Simulation summary

With BEEF-vdW on rev-vdW-DF2 geometries, we obtain for an ordered monolayer of the aminosilane C22H49NSi (O-H* + R-SiMe2(NMe2) → O-SiMe2R* + HNMe2, R = octadecyl) on hydroxylated rutile SnO2(110), with 4.7 terminal OH and 4.7 bridging OH per nm² (remark: not checked against measurements; sensitive to the slab's thickness; a small difference, which magnifies errors) a reaction energy per added molecule (on going from 2.33 to 3.11 per nm², negative if favourable) of 0.1 eV.

Calculations on an ordered monolayer of the carboxylic acid C12H25NO2 (R-COOH → RCOO* + ½ H2, R = 11-aminoundecyl) on clean Ir(111) with optB88-vdW on rev-vdW-DF2 geometries (remark: not checked against measurements; a thicker slab probably binds a little more strongly; a small difference, which magnifies errors) yield a reaction energy per added molecule (on going from 3.93 to 4.49 per nm², negative if favourable) of -2.4 eV and a reaction energy per added molecule (on going from 4.49 to 5.24 per nm², negative if favourable) of -1.7 eV.

Calculations on an ordered monolayer of the alcohol C12H26O (R-OH → RO* + ½ H2, R = dodecyl) on pristine RuAl(110) with r²SCAN+rVV10 on rev-vdW-DF2 geometries (remark: not checked against measurements; r2SCAN+rVV10's magnetism here may be an artefact; a small difference, which magnifies errors) yield a reaction energy per added molecule (on going from 3.19 to 3.99 per nm², negative if favourable) of -2.5 eV and a reaction energy per added molecule (on going from 3.99 to 5.32 per nm², negative if favourable) of -1.5 eV.

With optB88-vdW on rev-vdW-DF2 geometries, we obtain for an ordered monolayer of the phosphonic acid C7H9O3P (R-PO(OH)2 → RPO3H* + H*, R = benzyl, H* on a surface anion) on bare α-Al2O3(0001) (remark: not checked against measurements; a small difference, which magnifies errors; at one density or more, protons moved, so the layer isn't quite the equation's product; at one density or more, includes a rearrangement of the surface) a reaction energy per added molecule (on going from 2.56 to 3.41 per nm², negative if favourable) of -2.4 eV.

With rev-vdW-DF2, we obtain for an ordered monolayer of C6H6O (R-OH → RO* + ½ H2, R = phenyl) on clean Rh(111) (remark: not checked against measurements; a small difference, which magnifies errors; at one density or more, a ring has leant over, and binds through its carbons) a reaction energy per added molecule (on going from 3.22 to 4.02 per nm², negative if favourable) of -2.9 eV and a reaction energy per added molecule (on going from 4.02 to 4.60 per nm², negative if favourable) of 4.0 eV.

With r²SCAN+rVV10 on rev-vdW-DF2 geometries, we obtain for an ordered monolayer of the thiol C18H38S (R-SH → RS* + ½ H2, R = octadecyl) on unpassivated tetragonal W2N(001) slab with the β-Mo2N structure (remark: not checked against measurements; the uncoated surface has a lower, rebuilt form; a small difference, which magnifies errors) a reaction energy per added molecule (on going from 3.64 to 5.46 per nm², negative if favourable) of -3.6 eV.

Calculations on an ordered monolayer of the thiol C4H10S (R-SH → RS* + ½ H2, R = butyl) on bare CoSi2(111), ending in a Si-Co-Si trilayer with BEEF-vdW on rev-vdW-DF2 geometries (remark: not checked against measurements; a small difference, which magnifies errors) yield a reaction energy per added molecule (on going from 3.28 to 4.10 per nm², negative if favourable) of -0.7 eV and a reaction energy per added molecule (on going from 4.10 to 5.47 per nm², negative if favourable) of 0.8 eV.

Calculations on an ordered monolayer of the thiol C12H26S (R-SH → RS* + H*, R = dodecyl, H* on a surface anion) on bare RuO2(110) with rev-vdW-DF2 (remark: not checked against measurements; r2SCAN+rVV10's magnetism here may be an artefact; a small difference, which magnifies errors; at one density or more, without spin, though the layer may be magnetic) yield a reaction energy per added molecule (on going from 2.55 to 3.40 per nm², negative if favourable) of -2.2 eV.

With r²SCAN+rVV10 on rev-vdW-DF2 geometries, we obtain for an ordered monolayer of the phosphonic acid C12H24F3O3P (R-PO(OH)2 → RPO3H* + H*, R = 12,12,12-trifluorododecyl, H* on a surface anion) on bare AlN(10-10) (remark: not checked against measurements; a small difference, which magnifies errors; at one density or more, protons moved, so the layer isn't quite the equation's product) a reaction energy per added molecule (on going from 2.59 to 3.24 per nm², negative if favourable) of -8.7 eV.

With r²SCAN+rVV10 on rev-vdW-DF2 geometries, we obtain for an ordered monolayer of the phosphonic acid C8H19O3P (R-PO(OH)2 → RPO3* + H2, R = octyl) on pristine NiAl(110) (remark: not checked against measurements; a small difference, which magnifies errors; at one density or more, the molecules pull a cation off the surface, and may etch it) a reaction energy per added molecule (on going from 3.46 to 4.33 per nm², negative if favourable) of -0.1 eV.

With optB88-vdW on rev-vdW-DF2 geometries, we obtain for an ordered monolayer of the thiol C11H24OS (R-SH → RS* + ½ H2, R = 11-hydroxyundecyl) on clean Au(111) (remark: not checked against measurements; without the metal adatoms that real thiolates bind; without the herringbone reconstruction; a small difference, which magnifies errors) a reaction energy per added molecule (on going from 3.92 to 4.58 per nm², negative if favourable) of -2.3 eV and a reaction energy per added molecule (on going from 4.58 to 5.49 per nm², negative if favourable) of -1.3 eV.

With rev-vdW-DF2, we obtain for an ordered monolayer of the thiol C10H5F17S (R-SH → RS* + ½ H2, R = 1H,1H,2H,2H-perfluorodecyl) on bare Pd(111) (remark: not checked against measurements; r2SCAN+rVV10's magnetism here may be an artefact; a small difference, which magnifies errors) a reaction energy per added molecule (on going from 2.54 to 3.05 per nm², negative if favourable) of -1.5 eV and a reaction energy per added molecule (on going from 3.05 to 3.81 per nm², negative if favourable) of -2.1 eV.

Calculations on an ordered monolayer of the amine C6H7N (R-NH2 → RNH2*, R = phenyl) on bare Re(0001) with r²SCAN+rVV10 on rev-vdW-DF2 geometries (remark: not checked against measurements; a small difference, which magnifies errors; at one density or more, not every molecule is bonded to the surface; at one density or more, a ring has leant over, and binds through its carbons) yield a reaction energy per added molecule (on going from 3.81 to 4.36 per nm², negative if favourable) of 1.3 eV.

With r²SCAN+rVV10 on rev-vdW-DF2 geometries, we obtain for an ordered monolayer of the phosphonic acid C6H6F9O3P (R-PO(OH)2 → RPO3H* + H*, R = 1H,1H,2H,2H-perfluorohexyl, H* on a surface anion) on clean rutile TiO2(110) slab (remark: not checked against measurements; sensitive to the slab's thickness; a small difference, which magnifies errors) a reaction energy per added molecule (on going from 2.09 to 2.61 per nm², negative if favourable) of -2.9 eV.

Calculations on an ordered monolayer of the sulfonic acid C6H6O3S (R-SO3H → RSO3* + H*, R = phenyl, H* on a surface anion) on bare tetragonal SrTiO3(001), TiO2-ended with BEEF-vdW on rev-vdW-DF2 geometries (remark: not checked against measurements; a small difference, which magnifies errors) yield a reaction energy per added molecule (on going from 2.20 to 3.30 per nm², negative if favourable) of -2.9 eV and a reaction energy per added molecule (on going from 3.30 to 4.95 per nm², negative if favourable) of 0.6 eV.

With optB88-vdW on rev-vdW-DF2 geometries, we obtain for an ordered monolayer of the carboxylic acid C13H26O2 (R-COOH → RCOO* + ½ H2, R = dodecyl) on clean Nb(110) (remark: not checked against measurements; a small difference, which magnifies errors; at one density or more, a carboxylate has bent over, and binds through its carbon too) a reaction energy per added molecule (on going from 3.72 to 4.34 per nm², negative if favourable) of -3.7 eV and a reaction energy per added molecule (on going from 4.34 to 5.21 per nm², negative if favourable) of -3.3 eV.

Calculations on an ordered monolayer of the carboxylic acid C9H18O2 (R-COOH → RCOO* + H*, R = octyl, H* on a surface anion) on pristine MgO(100) with r²SCAN+rVV10 on rev-vdW-DF2 geometries (remark: not checked against measurements; a small difference, which magnifies errors) yield a reaction energy per added molecule (on going from 3.25 to 3.79 per nm², negative if favourable) of -2.3 eV and a reaction energy per added molecule (on going from 3.79 to 4.55 per nm², negative if favourable) of -2.6 eV.

With BEEF-vdW on rev-vdW-DF2 geometries, we obtain for an ordered monolayer of the phosphonic acid C4H11O3P (R-PO(OH)2 → RPO3H* + H*, R = butyl, H* on a surface anion) on clean (001) surface of monoclinic ZrO2 (remark: not checked against measurements; the surface may rebuild to a lower form; a small difference, which magnifies errors; at one density or more, protons moved, so the layer isn't quite the equation's product; at one density or more, includes a rearrangement of the surface) a reaction energy per added molecule (on going from 2.48 to 3.73 per nm², negative if favourable) of -2.0 eV.

Calculations on an ordered monolayer of the phosphonic acid C8H19O3P (R-PO(OH)2 → RPO3H* + ½ H2, R = octyl) on clean Ru(10-10) with optB88-vdW on rev-vdW-DF2 geometries (remark: not checked against measurements; a small difference, which magnifies errors) yield a reaction energy per added molecule (on going from 3.49 to 4.36 per nm², negative if favourable) of -3.7 eV.

Calculations on an ordered monolayer of the amine C4H11N (R-NH2 → RNH2*, R = butyl) on bare hexagonal La2O3(0001) with rev-vdW-DF2 (remark: not checked against measurements; a small difference, which magnifies errors) yield a reaction energy per added molecule (on going from 2.99 to 3.74 per nm², negative if favourable) of -0.9 eV and a reaction energy per added molecule (on going from 3.74 to 4.99 per nm², negative if favourable) of -0.2 eV.

With r²SCAN+rVV10 on rev-vdW-DF2 geometries, we obtain for an ordered monolayer of the alcohol C12H26O (R-OH → RO* + ½ H2, R = dodecyl) on clean Al(111) (remark: not checked against measurements; a thicker slab binds a little more weakly; a small difference, which magnifies errors) a reaction energy per added molecule (on going from 3.63 to 4.15 per nm², negative if favourable) of -2.5 eV and a reaction energy per added molecule (on going from 4.15 to 4.84 per nm², negative if favourable) of -1.8 eV.

With rev-vdW-DF2, we obtain for an ordered monolayer of the alkene C9H10 (Si-H* + R-CH=CH2 → Si-CH2CH2R*, R = benzyl) on Si(111):H (1 H per topmost Si) (remark: not checked against measurements; a small difference, which magnifies errors) a reaction energy per added molecule (on going from 3.13 to 3.91 per nm², negative if favourable) of -1.9 eV and a reaction energy per added molecule (on going from 3.91 to 5.21 per nm², negative if favourable) of -0.2 eV.

Calculations on an ordered monolayer of the carboxylic acid C3H6O2 (R-COOH → RCOO* + ½ H2, R = ethyl) on clean W(110) with r²SCAN+rVV10 on rev-vdW-DF2 geometries (remark: not checked against measurements; a small difference, which magnifies errors; at one density or more, a carboxylate has bent over, and binds through its carbon too) yield a reaction energy per added molecule (on going from 3.54 to 4.04 per nm², negative if favourable) of -1.8 eV.

With BEEF-vdW on rev-vdW-DF2 geometries, we obtain for an ordered monolayer of the carboxylic acid C13H10O2 (R-COOH → RCOO* + ½ H2, R = biphenyl-4-yl) on clean Co(0001) (remark: not checked against measurements; a small difference, which magnifies errors) a reaction energy per added molecule (on going from 3.17 to 3.81 per nm², negative if favourable) of -2.3 eV and a reaction energy per added molecule (on going from 3.81 to 4.76 per nm², negative if favourable) of -0.6 eV.

Calculations on an ordered monolayer of the thiol C11H24OS (R-SH → RS* + ½ H2, R = 11-hydroxyundecyl) on clean Ag(111) with rev-vdW-DF2 (remark: not checked against measurements; without the metal adatoms that real thiolates bind; a small difference, which magnifies errors) yield a reaction energy per added molecule (on going from 3.97 to 4.63 per nm², negative if favourable) of -1.8 eV and a reaction energy per added molecule (on going from 4.63 to 5.56 per nm², negative if favourable) of -1.6 eV.

With r²SCAN+rVV10 on rev-vdW-DF2 geometries, we obtain for an ordered monolayer of the aminosilane C15H36N2Si (O-H* + R-SiMe2(NMe2) → O-SiMe2R* + HNMe2, R = 11-aminoundecyl) on 4H-SiC(0001), with one OH on each top Si atom (remark: not checked against measurements; on the hexagonally stacked one of this polytype's two terraces; a small difference, which magnifies errors) a reaction energy per added molecule (on going from 2.04 to 2.44 per nm², negative if favourable) of 0.1 eV and a reaction energy per added molecule (on going from 2.44 to 3.05 per nm², negative if favourable) of -1.2 eV.

With optB88-vdW on rev-vdW-DF2 geometries, we obtain for an ordered monolayer of the thiol C12H10S (R-SH → RS* + ½ H2, R = biphenyl-4-yl) on clean Ta(110) (remark: not checked against measurements; a small difference, which magnifies errors) a reaction energy per added molecule (on going from 4.35 to 5.21 per nm², negative if favourable) of -2.0 eV.

With optB88-vdW on rev-vdW-DF2 geometries, we obtain for an ordered monolayer of the thiol C6HF5S (R-SH → RS* + H*, R = pentafluorophenyl, H* on a surface anion) on bare ZnO(10-10) in the wurtzite structure (remark: not checked against measurements; a small difference, which magnifies errors) a reaction energy per added molecule (on going from 2.39 to 2.98 per nm², negative if favourable) of -2.6 eV and a reaction energy per added molecule (on going from 2.98 to 3.98 per nm², negative if favourable) of -2.1 eV.

Calculations on an ordered monolayer of the phosphonic acid C11H23O3P (R-PO(OH)2 → RPO3H* + H*, R = undec-10-enyl, H* on a surface anion) on pristine GaN(10-10) with BEEF-vdW on rev-vdW-DF2 geometries (remark: not checked against measurements; a small difference, which magnifies errors; at one density or more, protons moved, so the layer isn't quite the equation's product) yield a reaction energy per added molecule (on going from 2.43 to 3.04 per nm², negative if favourable) of -5.6 eV and a reaction energy per added molecule (on going from 3.04 to 4.06 per nm², negative if favourable) of -2.3 eV.

With BEEF-vdW on rev-vdW-DF2 geometries, we obtain for an ordered monolayer of the amine C8H19N (R-NH2 → RNH2*, R = octyl) on pristine ZrN(100) (remark: not checked against measurements; a small difference, which magnifies errors) a reaction energy per added molecule (on going from 3.18 to 3.82 per nm², negative if favourable) of -0.8 eV and a reaction energy per added molecule (on going from 3.82 to 4.77 per nm², negative if favourable) of -1.5 eV.

Calculations on an ordered monolayer of the thiol C10H5F17S (R-SH → RS* + ½ H2, R = 1H,1H,2H,2H-perfluorodecyl) on bare WC(0001), ending in W with optB88-vdW on rev-vdW-DF2 geometries (remark: not checked against measurements; a small difference, which magnifies errors) yield a reaction energy per added molecule (on going from 2.28 to 2.73 per nm², negative if favourable) of -3.7 eV and a reaction energy per added molecule (on going from 2.73 to 3.42 per nm², negative if favourable) of -3.3 eV.

Calculations on an ordered monolayer of the phosphonic acid C8H19O3P (R-PO(OH)2 → RPO3H* + ½ H2, R = octyl) on clean Ti(0001) with BEEF-vdW on rev-vdW-DF2 geometries (remark: not checked against measurements; r2SCAN+rVV10's magnetism here may be an artefact; a small difference, which magnifies errors; at one density or more, a packing with broken molecules is lower, so the layer may not last; at one density or more, without spin, though the layer may be magnetic; at one density or more, a packing that reacted further is lower, so the layer may not last) yield a reaction energy per added molecule (on going from 3.37 to 3.85 per nm², negative if favourable) of -3.0 eV.